Formula  Space group  Functional  Result
triclinic C4H14N3O12S2Tb  P-1, #2  r²SCAN+rVV10 shifted to the HSE06 gap  long-wavelength index of refraction 1.64; ε∞ 2.68; 589 nm refractive index 1.66; static electronic birefringence 0.026; birefringence (λ = 589 nm) 0.028; constringence 43
hexagonal La3CuAl3Sn2  P-62m, #189  r²SCAN  reflectance at a wavelength of 450 nm 53 %; reflectance at a wavelength of 550 nm 58 %; reflectance at a wavelength of 633 nm 57 %; reflectance at a wavelength of 650 nm 57 %
BaAg6F12  R-3m  r²SCAN shifted to the HSE06 gap  photon energy hν at the 10 per micron onset of direct absorption 0.58 eV; ideal PCE at 0.5 μm absorber thickness (direct transitions only) 14.9 %
monoclinic Ti5Te6Se2  C2/m, #12  r²SCAN+rVV10  PDOS(EF) of titanium 3d orbitals per eV per atom of Ti 0.78; PDOS(EF) of tellurium 5s orbitals per eV per atom of Te 0.005; PDOS(EF) of tellurium 5p orbitals per eV per atom of Te 0.097; PDOS(EF) of selenium 4p orbitals per eV per atom of Se 0.075
KHo2CuSe4  Cmcm  r²SCAN+rVV10  incompressibility 53 GPa
tetragonal Y5CTe4  I4, #79  r²SCAN+rVV10  volume-normalised absorption cross-section of a small spherical particle in water over 400–700 nm 8.4 μm²/μm³; volume-normalised absorption cross-section of a small spherical particle in water over 700–1350 nm 17 μm²/μm³
Na2Tl  C2221  r²SCAN  formation enthalpy -0.14 eV atom⁻¹
monoclinic HfZr2TaN4  P2/m, #10  r²SCAN  Ta–N nearest-neighbor distance 2.22 Å; Hf–N nearest-neighbor distance 2.23 Å; Zr–N nearest-neighbor distance 2.29 Å
tetragonal Fr2HgF5  P4/mmm, #123  r²SCAN  formation enthalpy -2.16 eV atom⁻¹
SrPd4In6  I-42m  r²SCAN  volume 22.5 Å3/atom
orthorhombic Y3BSe2  Fddd, #70  r²SCAN  Y 4d electron count per atom (filled states) 1.9; B 2p electron count per atom (filled states) 2.7; centroid of the occupied B 2p PDOS (EF = 0) -0.57 eV; Se 4p electron count per atom (filled states) 4.7; centroid of the occupied Se 4p PDOS (EF = 0) -3.80 eV
orthorhombic LaCuZn2Al  Imm2, #44  r²SCAN  volume-normalised absorption cross-section of a small spherical particle in water over 400–700 nm 21 μm²/μm³; volume-normalised absorption cross-section of a small spherical particle in water over 700–1350 nm 6.3 μm²/μm³
monoclinic Cs3Y2PaSe6  C2/m, #12  r²SCAN+rVV10  Fermi-level density of states 0.49 per eV per atom
monoclinic CuFeAlO4  P2_1, #4  r²SCAN+U  E(VB) − E(VB−1) in the spin channel of the valence-band maximum 0.00 eV
monoclinic Ni3PtTe8  C2/m, #12  r²SCAN+rVV10  ε2^inter(3 eV) 8.8; ε2^inter(5 eV) 5.7
Ta2MoSeS5  Cm  r²SCAN+rVV10  elastic stiffness constant C46 3.3 GPa
monoclinic Cs2KUSe4  P2/m, #10  r²SCAN+rVV10  electron effective mass me* along the b direction 2.9 m0; electron m* at 2° relative to [101] 26 m0
trigonal SrLa2Mn3O9  P-3c1, #165  r²SCAN+U  ρλ figure of merit along the worst transport axis 60.4 ×10⁻¹⁶ Ω m²; degree of spin polarization of the current 100 %
trigonal RbPbLaCl6  P-31c, #163  r²SCAN+rVV10  calculated smallest direct gap 4.63 eV; bandgap calculated with spin–orbit coupling (SOC) 4.19 eV
rhombohedral Sr2CrOsO6  R-3, #148  r²SCAN+U  volume 11.9 Å3/atom
rhombohedral SnBiP2  R-3m, #166  r²SCAN  ρλ figure of merit along the worst transport axis 11.8 ×10⁻¹⁶ Ω m²
monoclinic Y5BiSe5  C2/m, #12  r²SCAN+rVV10  centroid of the occupied Se 4p PDOS (EF = 0) -4.35 eV
orthorhombic ZnInCrS4  Imma, #74  r²SCAN  average volume of zinc atoms by Bader partitioning 14.0 Å^3; average volume of indium atoms by Bader partitioning 14.3 Å^3; average volume of chromium atoms by Bader partitioning 9.9 Å^3; average volume of sulfur atoms by Bader partitioning 24.9 Å^3
rhombohedral Mn3Ge2  R-3m, #166  r²SCAN  PDOS(EF) of manganese 3d orbitals per eV per atom of Mn 0.52; PDOS(EF) of germanium 4s orbitals per eV per atom of Ge 0.016; PDOS(EF) of germanium 4p orbitals per eV per atom of Ge 0.15
hexagonal LiMg2RuH7  P6_3/mmc, #194  r²SCAN  electron effective mass 0.79 m0
cubic Ra2NiPaO6  Fm-3m, #225  HSE06  maximum magnitude of the atomic-sphere moment μ(Ni) 1.44 Bohr magnetons
orthorhombic AuIn2Te  Pmn2_1, #31  r²SCAN+rVV10  reflectance at a wavelength of 450 nm 57 %; reflectance at a wavelength of 550 nm 60 %; reflectance at a wavelength of 633 nm 57 %; reflectance at a wavelength of 650 nm 57 %
MgHf2Ti3N6  C2/m  r²SCAN  intraband plasma frequency 3.93 eV; root mean square (RMS) electron velocity on the Fermi surface 4.67 ×10⁵ m/s; electrical resistivity times electron MFP 16.2 ×10⁻¹⁶ Ω m²; lowest plasma frequency ωp 3.36 eV; largest intraband plasma frequency 4.76 eV; best-axis ρλ 11.9 ×10⁻¹⁶ Ω m²
perovskite YCrO3  -  HSE06  calculated smallest direct gap 4.50 eV
cubic ErPt4In  F-43m, #216  r²SCAN  real part of the dielectric constant at a wavelength of 633 nm 8.5; absorptive part ε2 of the complex permittivity for 633 nm light 25
monoclinic AgAu5Sn6  C2/m, #12  r²SCAN  PDOS(EF) of silver 4d orbitals per eV per atom of Ag 0.054; PDOS(EF) of gold 5d orbitals per eV per atom of Au 0.083; PDOS(EF) of tin 5s orbitals per eV per atom of Sn 0.074; PDOS(EF) of tin 5p orbitals per eV per atom of Sn 0.50
trigonal Ba3CaSb2O9  P-3m1, #164  r²SCAN shifted to the HSE06 gap  long-wavelength index of refraction 1.96; ε∞ 3.85; 589 nm refractive index 2.01; static electronic birefringence 0.007; birefringence (λ = 589 nm) 0.011; constringence 29